First-principles data

## PtBiTe in Pmn2_1, +2.4% uniaxial strain along [001], other dimensions held
r2SCAN results
wavenumber of the lowest-lying optical phonon at the Brillouin zone centre (negative if imaginary): 53.94 cm⁻¹

## Mg3VO4 in P2/c
r2SCAN+rVV10 results
largest local spin magnetic moment μ_spin: 2.279 μB

## ordered Sr0.5Ca0.5O in R-3m
rigid-ion Morse (force field) results
elastic constant C44: 70.95 GPa
isotropic Poisson ratio (VRH): 0.269
polycrystalline longitudinal sound velocity: 6.142 km s⁻¹
shear sound speed (polycrystalline): 3.453 km s⁻¹
Debye temperature derived from elastic moduli: 461.8 K

## ordered BaGa0.5Al0.5 in R3m, +4.5% biaxial strain in the (0001) plane
LDA results
near-Fermi-level density of states (DOS, window half-width ≈ 0.2 eV): 0.852 states/eV per atom
ΔE vs. the undeformed cell: 30.58 meV atom⁻¹
average in-plane stress (tensile positive): 2.573 GPa